Calculated properties

Compound; Symmetry; Case; Theory; Result
MoS₄W; -; atomically thin sheet, +2% biaxial strain in its plane; GFN1-xTB (tight binding); "strain energy 8.981 meV atom⁻¹; avg. in-plane σ_2D (tension > 0) 2.279 N/m"
B₄N₃P; #25; +1.2% uniaxial strain along [010]; PET-MAD-S 1.6 (machine-learned potential); "strain energy 1.926 meV atom⁻¹; uniaxial tensile stress (negative in compression) 7.074 GPa"
GeS₃SeSn; #156; -4.5% biaxial strain in the (0001) plane, other dimensions held; PBE+D3(BJ); "strain energy 50.52 meV atom⁻¹; mean in-plane stress (negative in compression) -9.038 GPa"
Ba₂O₆PbZr; #225; +2% biaxial strain in the (111) plane; DFT-PBEsol; "strain energy 8.914 meV atom⁻¹; mean in-plane stress (negative in compression) 4.881 GPa"
AgInAsCl; P3m1; +2% biaxial strain in the (0001) plane; DFT (LDA); "strain energy 5.639 meV atom⁻¹; mean in-plane stress (negative in compression) 1.669 GPa"
HfZr3O8; Amm2; +3.6% shear strain between [001] and [010]; DFT-PBEsol; "strain energy 1.455 meV atom⁻¹; stress in shear 1.144 GPa"
Co₃Fe₃Mn₂; #25; +1.2% uniaxial strain along [100]; MEAM (force field); "strain energy 0.835 meV atom⁻¹; uniaxial tensile stress (negative in compression) 1.827 GPa"
ScTaO₄ (scandium orthotantalate); #119; +3% uniaxial strain along [100]; PET-OMat-S (machine-learned potential); "strain energy 10.51 meV atom⁻¹; uniaxial tensile stress (negative in compression) 8.325 GPa"
Al₂N₅Sc₂Y; #160; -3% biaxial strain in the (0001) plane, other dimensions held; DFT-PBEsol; "strain energy 34.42 meV atom⁻¹; mean in-plane stress (negative in compression) -18.10 GPa"
AgMo₅; #10; +1% uniaxial strain along [001]; EAM (force field); "strain energy 1.326 meV atom⁻¹; uniaxial tensile stress (negative in compression) 2.637 GPa"
umangite (Cu₃Se₂); -; -1% biaxial strain in the (001) plane; PET-MAD-S 1.6 (machine-learned potential); "strain energy 0.898 meV atom⁻¹; mean in-plane stress (negative in compression) -0.829 GPa"
Sn2STe; Cm; -2% uniaxial strain along [100]; PW91; "strain energy 1.436 meV atom⁻¹; uniaxial tensile stress (negative in compression) -0.739 GPa"
Ga2PSb; P-4m2; +1.2% biaxial strain in the (001) plane; CHGNet 0.3.0+D3(BJ) (machine-learned potential); "strain energy 0.607 meV atom⁻¹; mean in-plane stress (negative in compression) 0.328 GPa"
BaSrTi₂O₆ (BST 50/50); #8; +4.5% shear strain between [100] and [010]; PET-OMat-S (machine-learned potential); "strain energy 1.057 meV atom⁻¹; stress in shear 0.890 GPa"
MoSSe; -; sheet, +3% biaxial strain in its plane; GFN1-xTB (tight binding); "strain energy 17.16 meV atom⁻¹; avg. in-plane σ_2D (tension > 0) 2.736 N/m"
AlN₂Sc; #123; -0.8% biaxial strain in the (100) plane; r2SCAN+D3(BJ); "strain energy 2.297 meV atom⁻¹; mean in-plane stress (negative in compression) -4.708 GPa"
Al₂As₇B₃Ga₂; #119; +2.4% uniaxial strain along [100]; PET-MAD-S 1.6 (machine-learned potential); "strain energy 4.986 meV atom⁻¹; uniaxial tensile stress (negative in compression) 3.485 GPa"
bütschliite C₂CaK₂O₆; -; -3% biaxial strain in the (0001) plane; DFT-r2SCAN; "strain energy 11.24 meV atom⁻¹; mean in-plane stress (negative in compression) -4.262 GPa"
WMoTe4; -; sheet, -2% biaxial strain in its plane; SevenNet-l3i5 (machine-learned potential); "strain energy 9.409 meV atom⁻¹; avg. in-plane σ_2D (tension > 0) -2.112 N/m"
BiCuSeO; P4/nmm; +1.6% uniaxial strain along [100], other dimensions held; DFT-PBE; strain energy 1.214 meV atom⁻¹
MgO₂Zn; #156; +2% biaxial strain in the (0001) plane, other dimensions held; PBE+D3; "strain energy 7.496 meV atom⁻¹; mean in-plane stress (negative in compression) 5.364 GPa"
antifluorite sodium monosulfide; -; +1.6% biaxial strain in the (001) plane, other dimensions held; PET-OMat-S (machine-learned potential); "strain energy 2.601 meV atom⁻¹; mean in-plane stress (negative in compression) 0.996 GPa"
FeNiSi₂; #4; -3% biaxial strain in the (001) plane; DFT-PBE; "strain energy 25.56 meV atom⁻¹; mean in-plane stress (negative in compression) -12.63 GPa"
GaTe (gallium monotelluride); -; atomically thin sheet, -2% biaxial strain in its plane; SevenNet-0+D3(BJ) (machine-learned potential); "strain energy 6.240 meV atom⁻¹; avg. in-plane σ_2D (tension > 0) -1.424 N/m"